DFT results

At the r2SCAN+rVV10 level, triclinic TcSbAs23Te23Se24 (P1, triclinic) shows a largest local moment of 1.72 μ_B, a magnetization of 0.00 T and a min(E_non-FM) − EFM of -4 meV per magnetic atom.
At the DFT-r2SCAN level, tetragonal CoRu2Pt2Al4 (I4/mmm, tetragonal) shows a largest local moment of 0.78 μ_B, a magnetization of 0.00 T, a Fermi-level spin polarization magnitude of 0.00 % and a min(E_non-FM) − EFM of -13 meV per magnetic atom.
At the DFT-r2SCAN level, hexagonal Zr4Mn3Fe3Si2 (P-6m2, hexagonal) shows a largest local moment of 2.85 μ_B, a magnetization of 0.35 T, a Fermi-level spin polarization magnitude of 0.00 % and a min(E_non-FM) − EFM of -45 meV per magnetic atom.
According to DFT-r2SCAN, tetragonal Fe5Te4 (P4mm, tetragonal) has a largest local moment of 2.99 μ_B, a magnetization of 0.00 T, a Fermi-level spin polarization magnitude of 0.00 % and a min(E_non-FM) − EFM of -76 meV per magnetic atom.
According to DFT-r2SCAN, orthorhombic ScMnB2 (Pnma, orthorhombic) has a largest local moment of 2.24 μ_B, a magnetization of 0.00 T, a Fermi-level spin polarization magnitude of 0.00 % and a min(E_non-FM) − EFM of -32 meV per magnetic atom.
At the r2SCAN+U+rVV10 level, monoclinic Cu7O8 (C2/m, monoclinic) shows a largest local moment of 0.62 μ_B, a magnetization of 0.00 T, a Fermi-level spin polarization magnitude of 0.00 % and a min(E_non-FM) − EFM of -27.7 meV per magnetic atom.
At the r2SCAN+U+rVV10 level, triclinic Ni(NO3)2 (P-1, triclinic) shows a largest local moment of 1.70 μ_B, a magnetization of 0.23 T and a min(E_non-FM) − EFM of 1 meV per magnetic atom.
According to DFT-r2SCAN, tetragonal La5Tl3 (I4/mcm, tetragonal) has a largest local moment of 0.25 μ_B, a magnetization of 0.05 T and a Fermi-level spin polarization magnitude of 37 %.
At the r2SCAN+rVV10 level, orthorhombic Np2Te3 (Pnma, orthorhombic) shows a largest local moment of 3.88 μ_B, a magnetization of 0.59 T and a min(E_non-FM) − EFM of 7 meV per magnetic atom.
According to r2SCAN+U+rVV10, monoclinic CoSeO3·H2O (P2_1/c, monoclinic) has a largest local moment of 2.60 μ_B, a magnetization of 0.00 T and a min(E_non-FM) − EFM of -8 meV per magnetic atom.
At the DFT-r2SCAN level, hexagonal LaNi4Ru (P-62m, hexagonal) shows a largest local moment of 0.41 μ_B, a magnetization of 0.17 T, a Fermi-level spin polarization magnitude of 46 % and a min(E_non-FM) − EFM of 8.4 meV per magnetic atom.
At the r2SCAN+rVV10 level, monoclinic Mg8Hg7RuSe8S8 (Cm, monoclinic) shows a largest local moment of 2.42 μ_B and a magnetization of 0.06 T.
At the DFT-r2SCAN level, Co2Zn3 (P4132) shows a largest local moment of 1.68 μ_B, a magnetization of 0.59 T, a Fermi-level spin polarization magnitude of 30 % and a min(E_non-FM) − EFM of 70 meV per magnetic atom.
According to DFT-HSE06, MnGaO3 (Ibca) has a largest local moment of 3.32 μ_B, a magnetization of 0.00 T and a min(E_non-FM) − EFM of -29 meV per magnetic atom.
According to DFT-r2SCAN, tetragonal Fe5Ga2Al (I4/mmm, tetragonal) has a largest local moment of 2.74 μ_B, a magnetization of 1.41 T, a Fermi-level spin polarization magnitude of 39 % and a min(E_non-FM) − EFM of 23 meV per magnetic atom.
According to r2SCAN+U, CaCuMnO4 (Pmc21) has a largest local moment of 2.73 μ_B, a magnetization of 0.32 T and a min(E_non-FM) − EFM of -37 meV per magnetic atom.